First-principles data

| formula | space group | case | theory | remark | result |
|---|---|---|---|---|---|
| Ir4La8Ba (110) | C2/m, no. 12 | 4.1 Å slab | vdW-DF2 | - | work function 1.86 eV |
| Sb3Se4 | R-3m, no. 166 | S(Se) center (3-fold site), 1 of 16 replaced | HSE06+D3(BJ) | - | substitution energy 0.00 eV |
| Al8AsSb7 | P3m1, no. 156 | Ge(Al) center (site 6 of 8), 1 of 32 replaced | DD-r2SCANH | doubtful: the step to a band edge, which was taken from another method's bands, may not hold here | calculated gap between filled and empty levels 0.000 eV |
| TaSrBa2O6 (010) | C2/m, no. 12 | 9.1 Å slab | HISS | - | density of states within about 0.2 eV of the Fermi level 0.427 states/eV per atom |
| Cu3PdPt2 | P4/mmm, no. 123 | - | DFT-r2SCAN | - | lattice constant a 2.761 Å; lattice constant c 10.59 Å; density 14.14 g/cm³; mean distance to the nearest neighbour 2.629 Å; mean distance from Pt to its 12 nearest neighbours 2.676 Å |
| Zn3Rh2Mg (010) | P21/m, no. 11 | 8.1 Å slab | DFT-r2SCAN | - | work function 4.29 eV |
| SnAu4Mg3 | Im-3m, no. 229 | - | r2SCAN+SOC | - | density of states within about 0.4 eV of the Fermi level 0.267 states/eV per atom |
| SrAc2S2H4 | I4/mmm | (100) surface, 4.2 Å film | DFT-HSE06 | - | calculated band gap 3.11 eV |
| RbSb | P212121 | (001) surface, 12.7 Å film | DFT-r2SCAN | - | electron affinity 1.16 eV |
| CsCl-type AlGd (110) | - | 5.1 Å slab | r2SCAN+SOC | - | net magnetic moment 3.91 μB per atom |
| InZnAuBa | R3m, no. 160 | - | PET-MAD-S 1.6 (machine-learned potential) | - | bulk modulus 49 GPa |
| TaMoNb4W10 | Amm2 | - | PET-OMat-S (machine-learned potential) | - | transverse speed of sound in a polycrystal 2.458 km/s; elastic Debye temperature 321.2 K |